First-principles data

r2SCAN meta-GGA gives orthorhombic PbFe5Y12 [Immm] (temperature: 300) a 4-phonon to total scattering rate ratio for heat-carrying modes (phonon BTE, r2SCAN, 300 K) of 4.7 % and a mean free path above which phonons carry half of the heat at 300 K (Boltzmann transport, r²SCAN) of 25.9 nm.